At the r2SCAN level, tetragonal Cu1 V1 in P4/mmm, No. 123 (keeping the VNi lattice) shows a DOS within ~0.2 eV of EF of 1.008 states/eV per atom and an average band velocity magnitude at EF of 4.076 10⁵ m/s.
According to mBEEF, TiCo2As2 in P-3m1 (+1% uniaxial strain along [1-100]) has a DOS within ~0.2 eV of EF of 0.680 states/eV per atom.